Within rev-vdW-DF2 on r2SCAN+rVV10 geometries, the reaction Si-F + HBr → Si-Br + HF of one molecule with one Si-F bond in FSG (SiOF) with 7 at.% F (modeled as Si$_{36}$F$_{8}$O$_{68}$) (at one 1.58 Å bond picked for a low product, with the attacked Si bonded to 1 F and 3 O, and the leaving F to 1 Si) (remark: barely checked against measurements; the glass is a bond-switching model; probably about 0.2 eV too low, to judge by coupled cluster on molecules) is found to have a transition-state energy (relative to the free gas and the empty glass) of 1.34 eV and an activation barrier (from the molecule's lowest state beside the bond) of 1.74 eV.
Within rev-vdW-DF2//r2SCAN+rVV10, the reaction [C4H10O3Si]H* + MoCl5 → [C4H10O3Si]MoCl4* + HCl at a full inhibitor layer of butyltrihydroxysilane (bound by Si(nBu)(OH)3 → SiC4H11O3* + ½ H2; 5.6 per nm²), less one molecule per cell, on clean TiN (100) facet (1.78 nm² cell) (remark: not checked against measurements) is found to have a transition-state energy (relative to the separated reactants) of 0.76 eV, a reaction energy (from the separated reactants to the adsorbed products) of 0.32 eV and a reaction energy (from the separated reactants to the separated products) of 0.66 eV.
The reaction O-[C3H9Si]* + MoOCl4 → O-MoCl4(O[C3H9Si])* at a full inhibitor layer of (dimethylamino)trimethylsilane (bound by SiMe3(NMe2) + H* → SiC3H9* + C2H7N; 2.7 per nm²) on OH-terminated amorphous Al$_{2}$O$_{3}$ (7.2 OH nm⁻²) (1.11 nm² cell) was studied in optB88-vdW//r2SCAN+rVV10 (remark: not checked against measurements; an unconfirmed saddle; one patch of a glass that a learned potential made; the slab has a lower form), where its transition-state energy (relative to the separated reactants) equals 0.73 eV and its activation barrier (from the adsorbed state) equals 1.65 eV.
The reaction Si-H + HCl → Si-Cl + H2 of one molecule with one Si-H bond in a-SiCN:H with 39 at.% H (modeled as Si$_{36}$N$_{22}$C$_{28}$H$_{54}$) (at one 1.5 Å bond picked for a low product, with the attacked Si bonded to 1 H, 1 N and 2 C, and the leaving H to 1 Si) was studied in PBE0-D3(BJ) on r2SCAN+rVV10 geometries (remark: barely checked against measurements; the glass is a bond-switching model; probably about 0.2 eV too low, to judge by coupled cluster on molecules), where its transition-state energy (relative to the free gas and the empty glass) equals 0.90 eV and its activation barrier (from the molecule's lowest state beside the bond) equals 1.28 eV.
The reaction Mo(CO)6 → Mo(CO)5* + CO at a full inhibitor layer of HCOOH (bound by HCOOH + OH* → CHO2* + H2O; 4.1 per nm²) on OH-terminated amorphous SiO$_{2}$ (4.1 OH nm⁻²) (1.45 nm² cell) was studied in HSE06-D3(BJ)//r2SCAN+rVV10 (remark: not checked against measurements; an unconfirmed saddle; one patch of a glass that a learned potential made; the slab has a lower form), where its transition-state energy (relative to the separated reactants) equals 0.85 eV, its activation barrier (from the adsorbed state) equals 1.45 eV and its shift of the transition-state energy by the inhibitor (inhibited less uninhibited surface, each at its best site) equals 0.60 eV.
Within optB88-vdW//r2SCAN+rVV10, the reaction [C5H13O2Si]* + Hf(NMe2)4 → NMe2* + [C5H13O2Si]Hf(NMe2)3* (Hf(NMe2)4 = tetrakis(dimethylamido)hafnium) at a full inhibitor layer of trimethoxy(propyl)silane (bound by Si(nPr)(OMe)3 → SiC5H13O2* + CH2O* + ½ H2; 2.0 per nm²) on Mo(110) (clean surface) (1.54 nm² cell) (remark: not checked against measurements; an unconfirmed saddle) is found to have a transition-state energy (relative to the separated reactants) of 1.56 eV and an activation barrier (from the adsorbed state) of 2.54 eV.
Within rev-vdW-DF2 on r2SCAN+rVV10 geometries, the reaction Si-H + H2O → Si-OH + H2 of one molecule with one Si-H bond in a-Si:H with 10 at.% H (H$_{12}$Si$_{108}$ model) (at one 1.5 Å bond picked for a low product, with the attacked Si bonded to 1 H and 3 Si, and the leaving H to 1 Si) (remark: barely checked against measurements; a learned potential made the glass; some cells of the glass have a lower form; probably about 0.2 eV too low, to judge by coupled cluster on molecules) is found to have a transition-state energy (relative to the free gas and the empty glass) of 1.17 eV.
The reaction HfCp(NMe2)3 → Hf(C5H5)(NMe2)2* + NMe2* (HfCp(NMe2)3 = (cyclopentadienyl)tris(dimethylamido)hafnium) at a full inhibitor layer of 1-hexyne (bound by BuCCH → C6H9* + ½ H2; 5.4 per nm²), less one molecule per cell, on W(110) (clean surface) (1.48 nm² cell) was studied in rev-vdW-DF2//r2SCAN+rVV10 (remark: not checked against measurements; from a constrained structure, not a true saddle), where its transition-state energy (relative to the separated reactants) equals 5.71 eV, its activation barrier (from the adsorbed state) equals 6.22 eV and its shift of the transition-state energy by the inhibitor (inhibited less uninhibited surface, each at its best site) equals 8.09 eV.